{"compound": "Fm-3m Pt(110) on I41/amd HfSiO4(101), fit 2", "method": "r²SCAN+rVV10", "remark": "this method failed a lab check: work of separation", "work of separation [J/m²]": 1.46}
{"compound": "Fm3̄m Ca(110)/P2₁3 OsSi(110) interface", "method": "r²SCAN+rVV10", "remark": "this method failed a lab check: work of separation", "work of separation [J/m²]": 2.77}
{"compound": "R-3m YOF(0001) on R-3m SrCN2(11-20)", "method": "r²SCAN+rVV10", "work of separation [J/m²]": 0.639, "minimum distance across the interface d_min [angstrom]": 2.39, "dipole-induced potential shift at the interface [eV]": 0.586}
{"compound": "Pnnm RuAs₂(101)/P4/nmm LaOCl(001) interface", "method": "r²SCAN+rVV10", "work of separation [J/m²]": 0.374, "minimum distance across the interface d_min [angstrom]": 2.59, "dipole-induced potential shift at the interface [eV]": 0.536}
{"compound": "P31c Si₃N₄(101̄0)/P2₁/c La₂Si₂O₇(011) interface", "method": "r²SCAN+rVV10", "work of separation [J/m²]": 2.05, "minimum distance across the interface d_min [angstrom]": 1.63, "dipole-induced potential shift at the interface [eV]": 2.19}
{"compound": "P4₂/mnm TiO₂(110)/Fmmm Cs₂P₃(111) interface", "method": "r²SCAN+rVV10", "work of separation [J/m²]": 0.525, "minimum distance across the interface d_min [angstrom]": 2.97, "dipole-induced potential shift at the interface [eV]": 2.57}
{"compound": "Fm3̄m Ag(110)/P3̄m1 MgI₂(0001) interface", "method": "r²SCAN+rVV10", "remark": "this method failed a lab check: work of separation", "work of separation [J/m²]": 0.364}
{"compound": "Fm3̄m TbTe(100)/Fm3̄m TaN(100) interface", "method": "r²SCAN+rVV10", "work of separation [J/m²]": 1.27, "minimum distance across the interface d_min [angstrom]": 2.33, "contact potential difference V_CPD [eV]": 0.180}